Computed values

formula & system & method & remark & thermodynamic charge-state transition energy (+4/+3) measured from the valence band top of amorphous La₂O₃ [eV] \\
\hline
an O vacancy with added 2 H near the interface of amorphous La2O3 on amorphous SiO2 & 1.8 Å into the amorphous La2O3 from interface 1 & TASK & one site in one model; a metastable level in HSE06; the passivant doesn't stay bonded at the defect; the defect moves or rebonds away from this site; includes a wider rearrangement of the stack; an unsure charge correction; its depth differs with its charge; the same calculation in HSE06 missed its lab check & 3.46 \\